Computed values

| Crystal | Space group | Case | Method | Remark | Result |
|---|---|---|---|---|---|
| wurtzite AlN | P6_3mc, No. 186 | (Ca_Al–Ge_Al) defect complex, charge -1, spin 1/2, about C1 symmetry, nucleus: Ge with 4 N at 1.88 to 2.01 Å, part of the defect and with the most spin | PBEsol on HSE06 geometries | this charge is never the stable one; the isotropic part lacks core polarization | isotropic ⁷³Ge hyperfine coupling a -450 MHz; axial ⁷³Ge hyperfine coupling b (A∥ = a + 2b) -7.06 MHz |
| HBr on the α-Al2O3(1-102) facet, hydroxylated with 4.1 terminal and 4.1 bridging OH per nm² | - | molecular adsorption, coverage 0.82 nm⁻² | RPBE-D3//r2SCAN+rVV10 | not checked against measurements; at best metastable, as a reacted form is lower in r2SCAN+rVV10 | adsorption energy (negative if bound) -0.31 eV |
| product complex of the gas-phase ligand exchange SiH2(CH3)(N(CH3)2) + Al(CH3)3 → SiH(CH3)2(N(CH3)2) + AlH(CH3)2 | - | S = 0 | PW6B95-D3(BJ)//ωB97X-D3(BJ) | not checked against measurements | enthalpy at 298 K relative to the separated reactants -111.0 kJ/mol |
| a-GaZnO (Ga:Zn = 2:1) | - | O atom (bonded to 2 Ga and 1 Zn at 1.83 to 1.90 Å), pristine, quenched model 4 | r2SCAN | such values missed their lab check; a learned potential made the glass | quadrupole coupling C_Q of ¹⁷O 4.87 MHz; field-gradient asymmetry η 0.27 |
| one Pd atom on a free-standing octahedral (1T) ZrS2 monolayer missing one S atom from the upper face and a nearest S atom from the lower face | - | - | RPBE on r2SCAN+rVV10 geometries | the same calculation in r2SCAN+rVV10 missed its lab check; the empty opening is metastable | energy relative to an adatom on the pristine sheet (at its deepest site) -0.69 eV |
| amorphous In-Ga-Zn-O (In:Ga:Zn = 1:3:2) | - | Ga atom (bonded to 4 O; 3.79 Å from the defect) at an O vacancy holding one H (charge -1; as H on metal; the missing O was bonded to 2 Ga and 1 Zn; nearest metals Ga at 1.5 Å, Ga at 1.6 Å, Zn at 2.0 Å, Ga at 3.5 Å and Zn at 3.5 Å) | r2SCAN | such values missed their lab check; a learned potential made the glass; metals trap two of the electrons, and in HSE06 such forms are almost never as stable as charge +1 | quadrupole coupling C_Q of ⁷¹Ga 24.3 MHz; field-gradient asymmetry η 0.28 |
| Si–H oxidation in SiH(SiH3)(OH)–H (Si cluster model) by H2O2(aq) | - | 3 extra explicit H2O, [etchant] = 1 M, multistep oxidation pathway | LC-ωPBE-D3(BJ)/SMD//B3LYP-D4 | this method missed its lab check; in ωB97M-V/SMD it lies below a neighboring minimum, so is no barrier from that side | Gibbs energy of the first transition state relative to the separated reactants (Si-O forms and H transfer, 25 °C) 73.4 kJ/mol |
| rhombohedral LaAlO3 | R-3c, No. 167 | Au_La center | r2SCAN | the spin is unsure; a lower state may be missing | unpaired electrons (charge +1) 1; unpaired electrons (charge 0) 0.0 |
| HfO2 (monoclinic, (010) orientation) between TiN(001) electrode layers | - | O atom (bonded to 2 Hf at 2.00 to 2.09 Å and 1 Ti at 2.02 Å; 2.7 Å from the defect's centre; 2.0 Å into the monoclinic HfO2(010) from the electrode's outer plane) at an O vacancy (2.2 Å into the monoclinic HfO2(010) from the electrode's outer plane) in a stack | LAK ΔSCF on r2SCAN geometries | atoms' shifts narrowly missed their lab check; one small model of the interface; the stack has a lower, rebuilt form | core-level O 1s binding-energy shift (relative to the same atom without the defect) -0.05 eV |
| amorphous HfOF2 | - | reaction Hf* + 4 F* + CO(g) → Hf vacancy + HfF4(CO)(g) at a top Hf atom (originally bonded to 6 F), 1.39 nm² cell | rev-vdW-DF2//r2SCAN+rVV10 | not checked against measurements; one site of one small amorphous model | overall reaction energy per atom removed 1.97 eV |
| V_O near an interface of ZrO2/SiO2/Si(001) | - | 0.4 Å inside a-SiO2, from interface 3, the second interface of SiO2 with ZrO2, site with 1 Si + 2 Zr neighbours | HSE06 | one site in one model; shallow levels aren't counted | stable charge across the gap of Si 0.00 e |
| wurtzite GaN | P6_3mc, No. 186 | (Fe_Ga–Be_i) defect complex, charge +1, spin 2, about Cs symmetry, nucleus: Ga with 4 N at 1.92 to 1.96 Å, 2.98 Å from the atom with the most spin, mean of 2 alike | DD-PBE0 on HSE06 geometries | the isotropic part lacks core polarization | isotropic ⁶⁹Ga hyperfine coupling a 9.77 MHz; axial ⁶⁹Ga hyperfine coupling b (A∥ = a + 2b) 0.90 MHz |
| amorphous In-Ga-Zn-O (In:Ga:Zn = 3:1:1) | - | O atom (bonded to 3 In and 1 Ga; 3.58 Å from the defect) at an O vacancy with one H 2.2 Å away (charge -1; as H on metal; the missing O was bonded to 4 In; the metals nearest to the vacant site are In at 1.8 Å, In at 2.0 Å, In at 2.4 Å, In at 2.6 Å and In at 3.7 Å) | r2SCAN | not checked against measurements; a learned potential made the glass; it may ionize in a larger cell; metals trap two of the electrons, and in HSE06 such forms are almost never as stable as charge +1; without the cell's charged background, about 0.2 eV higher per unit of positive charge; with the core hole its sign may differ | initial-state O 1s binding-energy shift (relative to its element's mean in the defect-free film) 0.22 eV; initial-state O 1s binding-energy shift (relative to the same atom without the defect) -0.03 eV |
| Ti cluster with 4 atoms on Ag(111) | - | lowest-energy isomer identified, without surface reaction | r2SCAN+rVV10 | this method missed its lab check | binding energy per atom against isolated adatoms (positive if bound) 0.80 eV; energy to detach one atom as an isolated adatom 0.96 eV; energy per atom relative to the bulk metal 1.53 eV; binding energy per atom against free atoms (positive if bound) 3.34 eV; energy to split into adsorbed clusters of 2 and 2 atoms 1.82 eV |
| Aurivillius-phase SrBi2Ta2O9 | Cmc2_1, No. 36 | Au_Bi center | HSE06 | spin-orbit coupling matters here, and is left out; less sure for a partly filled d or f shell; the carriers may be the host's own; a charge may not be stable; the host's gap is unsure | transition level above valence band (+4/+3) 0.44 eV; transition level below conduction band (+4/+3) 3.32 eV; transition level above valence band (+3/+2) 0.95 eV; transition level below conduction band (+3/+2) 2.80 eV; transition level above valence band (+2/0) 0.97 eV; transition level below conduction band (+2/0) 2.79 eV |
| Ir(hfac)* + O* to Ir(CF3C(O)CC(CF3)O)* + OH* on iridium(100) | - | hfac: hexafluoroacetylacetonate | optB88-vdW//rev-vdW-DF2 | the same calculation in rev-vdW-DF2 missed its lab check | activation barrier from the separately adsorbed reactants 1.08 eV |
| isolated Cr adatom on Ru(0001) | - | - | r2SCAN+rVV10 | functionals disagree on its spin | distance to the nearest Ru atom (at its lowest site) 2.51 Å; height above the clean surface's outermost atom (at its lowest site) 1.93 Å; Bader charge (at its lowest site) 0.61 e; magnitude of its Hirshfeld spin moment (at its lowest site) 3.90 μB; energy in the hcp hollow less that in the fcc hollow -0.150 eV |
| orthorhombic IrSi | Pnma, No. 62 | vacancy-mediated Ni diffusion, Si-substitutional, in a pair with V_Si, axes chosen so that c > a > b, rich limits at Δμi = 0 or zero vacancy formation energy, whichever is reached first, without other compounds | optB86b-vdW on r2SCAN geometries | the same calculation in r2SCAN missed its lab check; an upper bound; diffusion in real samples may be far faster | activation energy of diffusion with equilibrium vacancies (Ir-rich) 2.46 eV; activation energy of diffusion with equilibrium vacancies (Si-rich) 3.76 eV |
| BAs (F-43m) at 6.25% Si occupancy of the As site (2.3×10²¹ Si atoms per cm³) | - | periodic dopants in charge state q = 0, undoped lattice parameters from r2SCAN, w/o SOC | LAK on r2SCAN geometries | not checked against measurements | number of free holes per dopant 1 |
| nitrided SiO2 on the polar faces of 4H-SiC | - | C atom (bonded to 1 O at 1.47 Å and 3 Si at 1.93 to 1.98 Å; 2.5 Å from the defect's centre; 0.6 Å into the 4H-SiC from the interface at the C face (000-1) of 4H-SiC) at interstitial H (charge +1; 2.3 Å into the 4H-SiC from the interface at the C face (000-1) of 4H-SiC) in a stack | HSE06 ΔSCF | atoms' shifts narrowly missed their lab check; one small model of the interface; not converged with the cell's size | core-level C 1s binding-energy shift (relative to the same atom without the defect) 0.66 eV |
| a single Ag adatom on Ta(110) under 1.5% of biaxial compression | - | - | r2SCAN+rVV10 | not checked against measurements | hopping diffusion barrier in the easiest direction 0.273 eV |
| gaseous BiF5 in the saturated vapor over solid BiF5 | - | chain structure, space group I4/m, 1 formula unit per primitive cell | rev-vdW-DF2 | this method missed its lab check on differences between like compounds; melting and decomposition are ignored; the crystal's bond lengths may be wrong, to judge by measurements; this functional's sublimation energies depend on the pseudopotentials | mole fraction (at the temperature where the vapor pressure is 1 Torr) 0.013 |
| F_O-doped MgZnO2 (Pmc21) at 6.25% site fraction, 2.6×10²¹ F/cm³ | - | ordered alloy, periodic array of neutral dopants, site beside 2 Mg and 2 Zn, at the undoped r2SCAN lattice, site symmetry m, no spin-orbit coupling | HSE06 on r2SCAN geometries | this method missed its lab check; another form is close in energy, and other methods may prefer it | Fermi level above the valence band edge 5.146 eV; rise of the absorption edge 1.330 eV; optical effective mass of the electrons 0.554 m_e; unscreened plasma energy 2.57 eV |
| In2O3(111) (bixbyite, clean surface) | - | surface O atom (bonded to 3 In, and to C of the adsorbate; 0.1 Å above the adsorbate-free surface's top heavy atom) beside intact adsorbed acetylacetone (enol), 0.56 nm⁻² coverage | PBEsol ΔSCF on r2SCAN+rVV10 geometries | at best metastable, as a reacted form is lower | core-level O 1s binding energy (from the vacuum level of the adsorbate-free surface, calibrated to one measured line) 536.20 eV; core-level O 1s binding-energy shift (relative to the substrate's own line) 1.09 eV |
| the reaction H2* → 2 H* on Al/Rh-terminated RhAl(110) precovered with 15.8 Al per nm² | - | 1.01 nm² cell | rev-vdW-DF2 | this method missed its lab check on clean surfaces' barriers; the surface itself rearranges; it binds differently on the clean surface | energy of the transition state less that on the clean surface, both relative to the gas 1.34 eV |
| tetragonal W2N | I4_1/amd, No. 141 | Cr_W center | RPBE on r2SCAN geometries | - | magnetic moment of Cr 1.95 μB |
| fluorinated monoclinic ZrO2(-111), with 18.0 F per nm² | - | reaction Zr* + 4 F* + 4 HCl(g) → Zr vacancy + ZrCl4(g) + 4 HF(g) at a top Zr atom (originally bonded to 6 F; already out on the surface, 6.4 Å from its lattice site), in a rebuilt form of the surface, 1.33 nm² cell | ωB97M-V//r2SCAN+rVV10 | r2SCAN+rVV10 missed its lab check on which materials etch; the surface has many rebuilt forms, and lower ones may exist; the surface is metastable, as it has a lower form | overall reaction energy per atom removed 3.41 eV |
| F diffusion along the Σ5 (001) twist grain boundary in bcc Mo | - | - | RPBE | the same calculation in r2SCAN missed its lab check | activation energy including any defect formation (along [310]) 0.61 eV; activation energy including any defect formation (along [-130]) 0.61 eV; activation energy in the easiest direction minus the bulk's -0.10 eV; activation energy in the easiest direction minus the bulk's, plus the segregation energy -2.25 eV |
| beta-Ga2O3 | C2/m, No. 12 | Sr_Ga center, Ga sublattice position coordinated by 6 O atoms, mean separation 2.00 Å, total spin magnetization 1 μB (charge state +2), 2 μB (charge state +1) | r2SCAN | the same atoms are lower as another defect; the spin is unsure; may be a broken-symmetry spin state; one charge would lose its carrier to a band | mass-weighted displacement ΔQ between the charge states (+2/+1) 2.00 amu^½ Å; largest displacement of an atom between the charge states (+2/+1) 0.20 Å |
| h-BN | P63/mmc | N on B's site next to O on N's site, at the measured lattice, charge 0, spin 1/2, about Cs symmetry | HSE06 | - | net spin on all the B atoms 0.15 electrons; net spin on all the N atoms 0.83 electrons; net spin on all the O atoms 0.02 electrons |
| amorphous GeS2 | - | one Ne atom, at one cell's bottleneck, centred 2.39 Å from the nearest atom of the undisturbed glass, closest contact Ne to S 2.75 Å | r2SCAN+rVV10 | a learned potential made the glass; the barrier is only a lower bound for its path; the top is approximate, as no saddle converged | length of the hop over the barrier 4.0 Å; largest net move of an atom of the glass in the hop over the barrier 0.4 Å; barrier of that single hop from its shallower side (at coarser settings) 0.01 eV; barrier of that single hop from its deeper side (at coarser settings) 0.29 eV |
| hexagonal Al3Ir | P6_3/mmc, No. 194 | unsupported Ø 1.35 nm nanowire with [2-1-10] axial orientation, made, 40 atoms/cell, cell formula Al30Ir10 | PBEsol + non-self-consistent spin-orbit coupling on rescaled r2SCAN geometries | - | density of states at the Fermi level 0.318 states/(eV atom) |